Computed values

Calculations on SrGeF6 (Immm) with HSE06+BSE yield a binding energy of the lowest direct exciton of 2.984 eV, an energy of the lowest bright exciton of 6.648 eV and a refractive index at 589 nm with excitons of 1.377.

With HSE06+BSE, we obtain for a sheet of AsP (C2/m) (1 layer) a binding energy of the lowest direct exciton of 0.690 eV and an energy of the lowest bright exciton of 1.938 eV.

With HSE06+BSE, we obtain for a 2D form of orthorhombic GeO (germanium(II) oxide) (Imm2) (2 layers) a binding energy of the lowest direct exciton of 1.087 eV and an energy of the lowest bright exciton of 2.662 eV.

Calculations on a (110)-oriented surface of orthorhombic CuBiSF2 (Cmcm) (3.7 Å film) with HSE06+BSE yield a binding energy of the lowest direct exciton of 1.672 eV and an energy of the lowest bright exciton of 2.206 eV.

Calculations on a 2D form of monoclinic ordered Cd0.5Hg0.5Te (P21/c) (1 layer) with HSE06+BSE yield a binding energy of the lowest direct exciton of 0.504 eV and an energy of the lowest bright exciton of 1.684 eV.

With HSE06+BSE, we obtain for a sheet of BiSeBr (P63mc) (2 layers) a binding energy of the lowest direct exciton of 0.350 eV and an energy of the lowest bright exciton of 1.809 eV.

Calculations on a 2D form of monoclinic InBr3 (indium tribromide) (C2/m) (1 layer) with G0W0+BSE yield a binding energy of the lowest direct exciton of 1.781 eV and an energy of the lowest bright exciton of 3.829 eV.

Calculations on orthorhombic indium orthovanadate with G0W0+BSE yield a binding energy of the lowest direct exciton of 1.076 eV, an energy of the lowest bright exciton of 4.623 eV and a refractive index at 589 nm with excitons of 1.996.

With HSE06+BSE, we obtain for a sheet of AlPSiS (P3m1) (1 layer) a binding energy of the lowest direct exciton of 0.717 eV and an energy of the lowest bright exciton of 2.380 eV.

With HSE06+BSE, we obtain for a (100)-oriented surface of orthorhombic LiInS2 (lithium indium sulfide) (Pna21) (3.4 Å film) a binding energy of the lowest direct exciton of 1.848 eV and an energy of the lowest bright exciton of 1.725 eV.

Calculations on the (010) surface of MgHgS2 (Pmc21) (7.0 Å film) with HSE06+BSE yield a binding energy of the lowest direct exciton of 0.812 eV and an energy of the lowest bright exciton of 1.895 eV.

Calculations on Li2TiTeO6 (R3) with HSE06+BSE yield a binding energy of the lowest direct exciton of 0.981 eV, an energy of the lowest bright exciton of 3.827 eV and a refractive index at 589 nm with excitons of 2.126.

Calculations on a sheet of AgHS (Aem2) (1 layer) with G0W0+BSE yield a binding energy of the lowest direct exciton of 0.978 eV and an energy of the lowest bright exciton of 3.146 eV.

Calculations on a 2D form of rhombohedral MoSSe (R3m) (1 layer) with HSE06+BSE yield a binding energy of the lowest direct exciton of 0.520 eV and an energy of the lowest bright exciton of 1.657 eV.

With HSE06+BSE, we obtain for the (010) surface of MgBe2Se3 (Cc) (5.8 Å film) a binding energy of the lowest direct exciton of 1.153 eV and an energy of the lowest bright exciton of 2.762 eV.

With HSE06+BSE, we obtain for orthorhombic ZrSiO4 (zirconium orthosilicate) (Pmn21) a binding energy of the lowest direct exciton of 0.672 eV, an energy of the lowest bright exciton of 3.909 eV and a refractive index at 589 nm with excitons of 2.030. Experiment gives ZrSiO4 (zircon, I41/amd) a refractive index of 1.923 (white light).

Calculations on the (010) surface of B3PAsSb (Cm) (3.4 Å film) with HSE06+BSE yield a binding energy of the lowest direct exciton of 0.753 eV and an energy of the lowest bright exciton of 1.659 eV.

Calculations on a (100)-oriented surface of monoclinic YAgS2 (P2/m) (6.5 Å film) with HSE06+BSE yield a binding energy of the lowest direct exciton of 0.752 eV and an energy of the lowest bright exciton of 2.225 eV.

Calculations on a sheet of CaTlTeI (R3m) (1 layer) with HSE06+BSE yield a binding energy of the lowest direct exciton of 0.703 eV and an energy of the lowest bright exciton of 2.427 eV.

Calculations on α-V2O5 (Pmmn) with HSE06+BSE yield a binding energy of the lowest direct exciton of 1.320 eV and an energy of the lowest bright exciton of 2.974 eV.

Calculations on a 2D form of CdCl2-type nickel(IV) oxide (1 layer) with HSE06+BSE yield a binding energy of the lowest direct exciton of 1.239 eV and an energy of the lowest bright exciton of 2.541 eV.

With HSE06+BSE, we obtain for hexagonal PbGe4O9 (lead tetragermanate) (P-6c2) a binding energy of the lowest direct exciton of 0.578 eV and a refractive index at 589 nm with excitons of 2.005. Experiment gives PbGe4O9 (otjisumeite) a refractive index of 1.943 (single crystal, at 589 nm, greatest principal value).

With HSE06+BSE, we obtain for a (110)-oriented surface of monoclinic ordered In0.5Al0.5S (C2/m) (5.1 Å film) a binding energy of the lowest direct exciton of 1.420 eV and an energy of the lowest bright exciton of 2.372 eV.

With G0W0+BSE, we obtain for Na2TaNbO6 (R3) a binding energy of the lowest direct exciton of 0.521 eV and a refractive index at 589 nm with excitons of 2.322.

With HSE06+BSE, we obtain for orthorhombic NaHF2 (sodium hydrogen fluoride) (Pnnm) a binding energy of the lowest direct exciton of 2.362 eV, an energy of the lowest bright exciton of 7.306 eV and a refractive index at 589 nm with excitons of 1.358. When NaHF2 (R-3m) is measured, the refractive index is 1.331 (at 589 nm, greatest principal value).

Calculations on a sheet of ZrSe2 (P63mc) (1 layer) with HSE06+BSE yield a binding energy of the lowest direct exciton of 0.463 eV and an energy of the lowest bright exciton of 1.362 eV.

With HSE06+BSE, we obtain for the (11-20) surface of HgSnS (P3m1) (3.9 Å film) a binding energy of the lowest direct exciton of 0.675 eV and an energy of the lowest bright exciton of 1.264 eV.

With HSE06+BSE, we obtain for monoclinic BaN3Br (P21/m) a binding energy of the lowest direct exciton of 2.153 eV, a reflectance at 589 nm of 10.80 % and a refractive index at 589 nm of 1.979.

Calculations on a (100)-oriented surface of tetragonal SnS (tin(II) sulfide) (I4/m) (5.5 Å film) with HSE06+BSE yield a binding energy of the lowest direct exciton of 0.846 eV and an energy of the lowest bright exciton of 1.204 eV.

With G0W0+BSE, we obtain for cubic SiC2N4 (Pn-3m) a binding energy of the lowest direct exciton of 2.096 eV and a refractive index at 589 nm with excitons of 1.726.

With HSE06+BSE, we obtain for a 2D form of monoclinic InSbSe (Pm) (1 layer) a binding energy of the lowest direct exciton of 0.622 eV and an energy of the lowest bright exciton of 1.811 eV.

With HSE06+BSE, we obtain for cubic Rb3ScF6 (rubidium hexafluoroscandate) (Fm-3m) a binding energy of the lowest direct exciton of 2.351 eV, an energy of the lowest bright exciton of 6.082 eV and a refractive index at 589 nm with excitons of 1.524.